Calculated properties

Crystal & Space group & Theory & Maximum refractive index over all polarization directions at a wavelength of 1550 nm \\
\hline
HgZnSeS & R3m, no. 160 & r2SCAN+rVV10 with the gap of HSE06, with independent particles & 2.78 \\
AgMgGaSe3 & C222 & r2SCAN+rVV10 with the gap of HSE06, with independent particles & 2.53 \\
gamma-indium(III) selenide & - & r2SCAN+rVV10 with the gap of HSE06, with independent particles & 2.68 \\
YGaTe2 & P21/m & r2SCAN+rVV10 with the gap of HSE06, with independent particles & 4.37 \\
chalcopyrite BeSnAs2 & - & r2SCAN with the gap of HSE06, with independent particles & 3.42 \\
wurtzite-stannite copper zinc silicon selenide & - & r2SCAN with the gap of HSE06, with independent particles & 2.76 \\
YAlSe3 & Pm, no. 6 & r2SCAN with the gap of HSE06, with independent particles & 2.44 \\
Sr4(CN2)N2 & Pnma, no. 62 & r2SCAN with the gap of HSE06, with independent particles & 2.28 \\